{"compound": "zircon-type LuVO4", "space_group": "I41/amd", "system": "(100) surface, slab: large", "method": "the study of adsorption in HSE06+D4 (starting from r2SCAN's structures)", "H2O adsorption energy (HSE06+D4) [eV]": -0.92}
{"compound": "vanadium monoxide", "space_group": "Pmmn", "system": "(010) facet", "method": "the study of adsorption in HSE06+D4 (starting from r2SCAN's structures)", "H2O adsorption energy (HSE06+D4) [eV]": -0.70, "NH3 adsorption energy (HSE06+D4) [eV]": -0.83, "HSE06-D4 relative adsorption energy ΔΔE_ads(H2O − NH3) [eV]": 0.14}
{"compound": "ZnBeO2 (zinc beryllium oxide)", "space_group": "Pna21", "system": "(100) facet", "method": "the study of adsorption in HSE06+D4 (starting from r2SCAN's structures)", "H2O adsorption energy (HSE06+D4) [eV]": -1.26}
{"compound": "pyrophanite (manganese titanate)", "space_group": "R-3", "system": "(0001) facet", "method": "the study of adsorption in HSE06+D4 (starting from r2SCAN's structures)", "H2O adsorption energy (HSE06+D4) [eV]": -0.87, "NH3 adsorption energy (HSE06+D4) [eV]": -0.94, "HSE06-D4 relative adsorption energy ΔΔE_ads(H2O − NH3) [eV]": 0.07}